With LAK on r²SCAN geometries, we obtain for an O vacancy with one H 3.0 Å away (charge 0; as H on metal; the missing O was bonded to 2 In, 1 Ga and 1 Zn; the metals nearest to the vacant site are In at 2.0 Å, In at 2.1 Å, In at 2.5 Å, Zn at 2.6 Å and Ga at 3.2 Å) in amorphous indium gallium zinc oxide with an atomic ratio of In:Ga:Zn = 3:1:1 (remark: not checked against measurements; a learned potential made the glass; this form is never the stable one in HSE06) an rms width of the whole ESR spectrum from In, Ga and H hyperfine coupling of 280.1 mT, a second-moment width √M2 of the full In, Ga and H ESR hyperfine envelope omitting the nucleus with the largest share of M2 of 129.6 mT and a spin participation ratio (as a fraction of a cell of about 170 atoms) of 0.053.
Calculations on an ordered alloy with Mg substituting for 1 of 16 W atoms in wolfram (W) (space group No. 229) (uncharged W15Mg ordered cell, symmetry Pm-3m, pulled along [100] under uniaxial stress) with r2SCAN yield an E_strain at tensile strain ε = 1% of 1.8 meV atom⁻¹, an E_strain at tensile strain ε = 2.5% of 11.0 meV atom⁻¹, an E_strain at tensile strain ε = 5% of 41.5 meV atom⁻¹, an E_strain at tensile strain ε = 7.5% of 87.1 meV atom⁻¹, an E_strain at tensile strain ε = 10% of 142.4 meV atom⁻¹ and an E_strain at tensile strain ε = 12.5% of 202.8 meV atom⁻¹.
With optB88-vdW//rev-vdW-DF2, we obtain for HCO adsorbed on Ir(211) already carrying 12.8 F adatoms per square nanometre (in-plane cell area 1.09 nm²) (remark: the same calculation in rev-vdW-DF2 missed its lab check on clean surfaces; the layer rearranges into a higher form than its reference, and a lower one may exist) a ΔEf (vs. CH4(g), H2O(g), H2(g)) of 1.80 eV and a change in adsorption energy relative to the clean surface (positive = weaker binding) of 1.19 eV.
With r2SCAN, we obtain for interfacial V in the Cu(111)/Ta-TaN(0001) coincidence interface (Ta-terminated TaN, WC structure type) (one impurity atom per 0.66 nm², near-coincidence match of 4:3 surface cells, in-plane rotation 30°, misfit accommodated by straining TaN -0.6% and -0.6%) (remark: this method missed its lab check; an idealized interface, with no sites tried inside the TaN; the host has moments that may be an artifact; the conductor would break within itself first) a Δ(2γ_int) per solute atom in the Rice-Wang model, solute on the TaN fracture surface (negative = embrittling) of -0.12 eV and a change in interfacial work of separation ΔW_sep per area, solute on the TaN side after fracture of -0.03 J/m^2.
With HSE06 ΔSCF on r²SCAN+rVV10 geometries, we obtain for a C atom (in C5H16NSi, which has no bond to the surface; bonded to 3 H and N; C-N 1.49 Å) of reacted SiMe3(NMe2) (turned into C5H16NSi (with H from the slab, with no bond to the surface)) on OH-terminated amorphous Ta2O5 (4.7 OH nm⁻²) (adsorbed at an areal density of 0.79/nm²) (remark: its lab check passed, but had no case like this; one small patch, and a learned potential made the glass; the surface is metastable, as it has a lower form; other products may be lower) a C 1s binding energy (referenced to the vacuum level of the adsorbate-free surface, calibrated to one measured line) of 291.09 eV.
With r²SCAN+rVV10, we obtain for perovskite-type CaTiO3 with 2 Bi and 1 vacancy, both on the Ca sublattice, per 8 formula units (lowest in energy of the configurations tested, no applied stress, space group Pm) (remark: not checked against measurements) a Δr_max(O) from the ideal site of 0.48 angstrom.
Calculations on helium hopping between interstitial positions in sphalerite (zinc(II) sulfide) (path: the lowest for long-range travel, charge 0) with r2SCAN (remark: not checked against measurements) yield a lowest principal value of the migration dipole tensor, P_saddle − ⟨P_ground⟩ with the ground state averaged over its orientations (positive when it dilates the lattice) of -2.2 eV, a ΔP2 (ΔP1 ≤ ΔP2 ≤ ΔP3), principal values of the saddle-point elastic dipole minus the orientation-averaged ground-state dipole, positive = expansive of 2.9 eV and a ΔP_max, largest principal elastic dipole of the transition state after subtracting the orientation-averaged ground-state dipole (positive for dilatation of the crystal) of 2.9 eV.
With PBEsol, we obtain for the band of the Si-O stretch of OH bonded to Hf and Si (mixed with the torsion of OH bonded to Si; 2 modes per cell) at the reacting site before the step Hf-O-H* + HfCl4 → Hf-O-HfCl3* + HCl (earlier: HfCl4 binds at O-H and loses Cl as HCl, then H2O replaces the grafted group's Cl with OH, releasing HCl (three times)) on alpha-cristobalite SiO2 (101) surface carrying 4.9 × 10¹⁴ single silanols/cm² (in-plane cell area of 1.6 nm²) (remark: such values missed their lab check in r2SCAN+rVV10) an intensity-weighted ⟨ν̃_harm⟩ of 839 cm^-1.
With PBE0-D3(BJ)//ωB97X-D3(BJ), we obtain for the gas-phase conversion of HfI4 to Hf(OOH)I3 via protonolysis by H2O2 with release of HI (remark: the same calculation in ωB97M-V missed its lab check on activation energies) a singlet TS enthalpy relative to isolated reactants (T = 298 K) of 2.7 kJ/mol.
Calculations on an O atom (bonded to 3 Ga; 2.79 Å from the defect) at an O vacancy (charge +2; the missing O was bonded to 3 Ga; nearest metals Ga at 1.9 Å, Ga at 2.2 Å, Ga at 2.9 Å, Ga at 3.0 Å and Ga at 3.2 Å) in a-Ga2O3 with LAK on r²SCAN geometries (remark: such values missed their lab check; a learned potential made the glass; includes a lasting rearrangement of the glass) yield a nuclear quadrupole coupling constant C_Q of ¹⁷O of 4.90 MHz.
Calculations on the reaction Rh(MeCp)(chd)* → Rh(MeCp)* + chd* on Rh(100) (chd: 1,3-cyclohexadiene) with harmonic transition-state theory on r²SCAN+rVV10//rev-vdW-DF2 (remark: the same calculation in rev-vdW-DF2 missed its lab check on barriers; a ligand is bound by another atom than usual; an adsorbate's ring lies on the surface, and has nearly left its metal; the path may rise further; only an estimate, as no saddle converged) yield a log10 of the reverse rate constant in s⁻¹ at 300 °C, per site at unit coverages of -18.1.
With r2SCAN, we obtain for a Zn atom (neighbours O at 1.97, 1.97, 1.99 and 2.04 Å; nearest metal In at 2.93 Å) in amorphous In-Zn oxide (In:Zn = 2:1) (defect-free, quenched sample 8) (remark: not checked against measurements; a learned potential made the glass) an initial-state Zn 1s core-level binding energy shift relative to the Zn average in the defect-free film of 0.25 eV.